Calculated properties

BLYP run on Ag3 S1 Se3 Ta1 [R3m, no. 160], ε_biax = -1.5% in the (0001) plane finished: theoretical energy band gap = 1.4 eV
r2SCAN0 run on S1 Se3 Te1 Zn5 [Cm, no. 8], (001) in-plane biaxial strain of +2%, no out-of-plane cell relaxation finished: theoretical energy band gap = 2.8 eV
r2SCAN-L run on CdI2-type SiS2 [P-3m1], +2.4% shear strain between [11-20] and [0001] finished: theoretical energy band gap = 1.6 eV
DFT-HSE06 run on ε-FeSi-type nickel monosilicide, uniaxially strained by +2.4% along [001] finished: theoretical energy band gap = 0.0 eV [experimental value: unstrained NiSi (Pnma): band gap 0 eV (metallic, no gap)]
r2SCAN0 run on I2 Na4 O1 [I4/mmm, no. 139] finished: theoretical energy band gap = 4.8 eV
DFT-r2SCAN run on As2 Ga1 In2 Sb1 [P-3m1, no. 164], +3.38% shear, axes [0001] and [1-100] finished: theoretical energy band gap = 0.0 eV
RS-DDH run on Pt1 S3 Sn1 Te1 [Pm, no. 6] finished: theoretical energy band gap = 1.0 eV
DFT-HSE06 run on KNa3C4N4 [Fmm2] finished: theoretical energy band gap = 6.8 eV
EV93 run on B1 Ba1 S4 Y1 [C2/m, no. 12] finished: theoretical energy band gap = 1.9 eV
SCAN run on ZrAuInSn [Pmmm] finished: theoretical energy band gap = 0.0 eV
HSE12s+SOC run on Al1 Ni1 Zn1 Zr1 [P-3m1, no. 164] finished: theoretical energy band gap = 0.0 eV
vdW-DF-cx run on HfZr3Ti2N6 [P-3m1] finished: theoretical energy band gap = 0.0 eV